GeH8 [I-4m2], at 1 GPa by GLLB-SC => electron band mass 1.00 m_e
La2S2HF [Pmmn] by M08-HX => calculated bandgap energy 5.36 eV
PdSiSe [Pca21], on the lattice of PdSiS by HSE12 => calculated bandgap energy 0.88 eV
MnIr5Ta2 [Amm2] by PET-OMat-S (machine-learned potential) => average volume per atom 14.9 Å³ per atom
PtZrSe4 [P2/m] by r2SCAN+D3(BJ) => average volume per atom 23.4 Å³ per atom
CoFe3S6 [R-3] by r²SCAN (remark: doubtful: it includes the strain energy of another functional's geometry) => formation enthalpy -0.35 eV/atom
MnO [Cm] by r²SCAN => magnetic moment 0.00 μ_B/atom
BaCu3O4 [Cmmm], -0.75% uniaxial strain along [100] by PBEsol+DMFT => maximum long-time d-shell magnetic moment in the paramagnetic phase 0.444 μB, largest instantaneous d-shell magnetic moment 0.905 μB, quasiparticle mass enhancement 1/Z 3.007